DFT results

| compound | theory | energy from the start [eV] |
|---|---|---|
| Si: the Si(001) surface with 1 P and 1 H added, and 3 Si removed, structure 4d7854 | r2SCAN | -2.73 |